DFT results

Li2MgZnAs2 [P-4m2] by WC (remark: doubtful: it includes the strain energy of another functional's geometry) -> energy of mixing from LiMgAs and LiZnAs in the F-43m structure 17.28 meV/atom